step in which adsorbed C2H5 and adsorbed O react to give adsorbed CH3CH and adsorbed OH on Mo(321) | optB88-vdW//rev-vdW-DF2 (remark: the same calculation in rev-vdW-DF2 missed its lab check) | E_act vs. separately adsorbed reactants: 1.39 eV
hydroxylated monoclinic HfO2(-111) with 2.3 terminal and 2.3 bridging OH/nm², reaction O-MoF5* + H2O → O-MoF4(OH)* + HF (co-reactant's ligand exchange; following O-H* + MoF6 → O-MoF5* + HF; the grafted Mo is bonded to two O of the surface), periodic surface cell, 1.31 nm² | r2SCAN+rVV10 (remark: the reference surface relaxed to a lower form) | ZPE shift of the forward reaction barrier, from the adsorbed state: -0.05 eV | ZPE correction to the transition state energy, referenced to the separated reactants: 0.06 eV | zero-point energy correction to the adsorption energy before reaction: 0.11 eV | difference in zero-point energy between the separated products and the separated reactants (products minus reactants): -0.01 eV
α-cristobalite SiO2(101) with 4.9 single silanols per nm², surface O atom (bonded to Si, and to Hf of the adsorbate; 0.1 Å above the adsorbate-free surface's top heavy atom) beside the adsorbed product of the step O-Hf(MeCp)2(OMe)* → O-HfH(MeCp)2* + H2C=O (earlier: Hf(MeCp)2Me(OMe) binds at O-H and loses Me as CH4), coverage 0.61 per nm² | r2SCAN on r2SCAN+rVV10 geometries (remark: the product may have lower forms) | Bader charge on O in the ground state: -1.45 e | final-state Bader charge of O, including the core-hole charge: -0.83 e
amorphous indium gallium zinc oxide with an atomic ratio of In:Ga:Zn = 10:1:1, Ga atom (bonded to 4 O; to 5 O without the defect; 2.52 Å from the defect) at an O vacancy (charge +2; the missing O was bonded to 2 In, 1 Ga and 1 Zn; nearest metals Zn at 1.9 Å, In at 2.3 Å, In at 2.5 Å, Ga at 2.5 Å and Ga at 3.6 Å) | r2SCAN (remark: such values missed their lab check; a learned potential made the glass) | C_Q(⁷¹Ga): 21.8 MHz | ηQ: 0.68
(1,3-cyclohexadiene)(methylcyclopentadienyl)iridium adsorbed on bare Ir(111), coverage 0.98 per nm², intact | r2SCAN+rVV10 (remark: partly dissociated, with a bond stretched by over 18%) | net charge of the adsorbed species by Bader partitioning: 0.14 e | change in surface work function due to the adsorbate: -2.17 eV
gaseous TiCp(NH2)3, name: triamido(cyclopentadienyl)titanium | ωB97X-D3(BJ) | zero point energy (ZPE): 4.398 eV
ZnInGaO4 (space group No. 160), vanadium atom occupying a gallium lattice site, modeled as ordered, q = +2 defects at 1E20/cm³, no phonon scattering by electrons or holes | r2SCAN + T-matrix and Boltzmann transport (remark: this method missed its lab check on dopants that give free carriers; the defect's scattering is probably a little low; the real, disordered material conducts heat much less well) | mean phonon relaxation rate due to defect scattering at 0.5 THz: 0.010 ns⁻¹ | mean phonon relaxation rate due to defect scattering at 1 THz: 0.14 ns⁻¹ | mean phonon relaxation rate due to defect scattering at 1.5 THz: 0.63 ns⁻¹ | mean phonon relaxation rate due to defect scattering at 2 THz: 2.2 ns⁻¹ | mean phonon relaxation rate due to defect scattering at 3 THz: 30 ns⁻¹ | mean phonon relaxation rate due to defect scattering at 4 THz: 38 ns⁻¹
amorphous indium gallium zinc oxide with an atomic ratio of In:Ga:Zn = 1:2:1, In atom (with a share of the trapped electrons; neighbours O at 2.14, 2.21, 2.33 and 2.42 Å; nearest metal Zn at 2.57 Å; 2.78 Å from the defect) at interstitial H (charge -1; as a hydroxyl; nearest metals Ga at 2.5 Å, Ga at 2.6 Å, Zn at 2.6 Å, In at 2.8 Å and Ga at 2.8 Å) | r2SCAN (remark: a learned potential made the glass; it may ionize in a larger cell; metals trap two of the electrons, and in HSE06 such forms are almost never as stable as charge +1) | change in s-orbital occupation in the atomic sphere relative to the same atom in the defect-free structure: 0.19
fcc Cu(110) roughened by 0.5 monolayer of its own atoms on random lattice sites, mean of 2 samples, 108 Å² surface cell | r2SCAN (remark: not checked against measurements) | k∥-conserving fraction of electron reflection: 0.58 | share of reflected electrons that change band: 0.00
H-passivated Ge(100)-(2×1), each dimer atom bonded to one H, reaction Ge-H* + AlMe2(OiPr) → Ge-AlMe(OiPr)* + CH4 (ligand exchange on a hydrogen-ended surface), periodic surface cell, 1.28 nm² | r2SCAN+rVV10 (remark: not checked against measurements) | adsorption energy before reaction (negative if bound): -0.62 eV | reaction energy ΔE, separated reactants → separated products: -1.02 eV | energy of reaction from isolated reactants to adsorbed products, before any product desorbs: -1.24 eV | energy required to desorb the gaseous product: 0.22 eV
beta-Ga2O3, magnesium atom occupying a gallium lattice site, ground-state structure at each charge state q | r2SCAN (remark: not checked against measurements) | V_rel (q = -1, EF = VBM): 3.1 Å3 | relaxation volume for q = -1, EF at the CBM: -4.1 Å3 | linear strain dependence of the formation energy under in-plane biaxial tension on (001), defect charge -1, Fermi level pinned at the valence band edge: -54 meV/% | strain sensitivity of the charged-state formation energy at the VBM, q = -1, uniaxial tensile stress along [100], signed per unit tensile strain: -16 meV/%
bixbyite In2O3 (space group Ia-3), Y migration by the vacancy mechanism, path: the lowest for long-range travel, on In's site, paired with a vacancy of In, charge -3 | r2SCAN (remark: not checked against measurements) | Em: 2.36 eV
α-Ti2Be17, r2SCAN lattice parameters and atomic positions | HSE06 | G/A (ballistic) across (0001): 0.408 ×10¹⁵ S/m² | G/A (ballistic) across (10-10): 0.429 ×10¹⁵ S/m² | G/A (ballistic) across (11-20): 0.422 ×10¹⁵ S/m² | G/A (ballistic) across (10-11): 0.421 ×10¹⁵ S/m²
interstitial C at the asymmetric 52.2° grain boundary (3 -4 0)/(2 -11 10) (Σ75) in CsCl-type NiAl, site ranked 3 of 108 from the most stable by a learned potential, 0.81 solute atoms per nm² | LAK + Landauer transport (remark: the same calculation in r2SCAN missed its lab check on pure metals' clean boundaries; may depend on the cell's size; may not be converged) | change in specific resistance relative to the clean grain boundary: 0.019 fΩ m² | specific resistance: 0.797 fΩ m² | mean electron reflectivity seen from the (3 -4 0) grain: 44.8 % | mean electron reflectivity seen from the (2 -11 10) grain: 45.4 % | areal Landauer conductance: 0.5655 ×10¹⁵ S/m²
gas-phase dissociative electron attachment e⁻ + SiH3(OSiMe3) → SiH3⁻ + OSiMe3 | B2GP-PLYP-D3(BJ)//ωB97X-D3(BJ) (remark: not checked against measurements) | thermochemical threshold Eth(0 K): 4.30 eV
wurtzite-phase AlN(0001) capacitor with SrO-terminated SrNbO3(001) top and bottom electrodes shorted together, 8 cation planes thick, cubic perovskite SrNbO3 strained to fit the film, abrupt single-domain model, at the interface that the polarization points away from | r2SCAN+rVV10 (remark: not checked against measurements; the electrode is strained by up to 5.7%; an electrode reconstructed) | areal density of N(film)–Sr(electrode) contacts: 17.3 per nm² | closest N(film)···Sr(electrode) contact: 2.47 angstrom | ⟨d⟩ of N(film)–Sr(electrode) contacts: 2.64 angstrom | areal density of Al(film)–Sr(electrode) contacts: 20.0 per nm² | closest Al(film)···Sr(electrode) contact: 2.82 angstrom | ⟨d⟩ of Al(film)–Sr(electrode) contacts: 3.24 angstrom